Simulation summary

Crystal & Case & Theory & Remark & log10(R_Si$_{3}$N$_{4}$/R_SiO$_{2}$) for uptake at 250 °C & log10(R_Si$_{3}$N$_{4}$/R_SiO$_{2}$) for uptake at 350 °C \\
\hline
amorphous Si$_{3}$N$_{4}$ with 4.3 NH$_{2}$/nm² and 4.3 NH/nm² vs amorphous SiO$_{2}$ with 4.1 OH/nm² & initial uptake of bis(2,4-dimethylpentadienyl)ruthenium with no inhibitor, precursor at 10 Pa & transition-state theory on optB88-vdW//r2SCAN+rVV10 (no better than guessing on published processes) & r2SCAN+rVV10 missed its lab check on sticking probabilities; first steps on ideal surfaces, not a film's selectivity; one patch of a glass that a learned potential made; the slab has a lower form; this approach missed its lab check on selectivity; uptake on Si3N4 may be too high; uptake on SiO2 is rough & -2.0 & -2.2 \\